Task: estimate the r²SCAN result for diffusion of the pair of substitutional Co and a vacancy on Ni sites along the (110) twin boundary in MnP-type NiSi (remark: not checked against measurements).
Answer: segregation energy from the same defect in bulk NiSi (negative if bound) -0.45 eV